Calculated properties

Ba4Ca2HfO8 (I4/mmm)
functional: MACE-MPA-0 (machine-learned potential)
remark: doubtful: the cell and its end members may not have kept one structure
mixing enthalpy with respect to Fm-3m Ba6HfO8 and Fm-3m Ca6HfO8: 116.8 meV atom⁻¹